Calculated properties

| Compound | Symmetry | Functional | T_vis of a 10 nm film [%] | Hyperbolic window width [eV] | Interband ε2 averaged over 800–2500 nm |
|---|---|---|---|---|---|
| PbTa3S6 | P63/mcm | r²SCAN | 49 | 0.15 | 1.1 |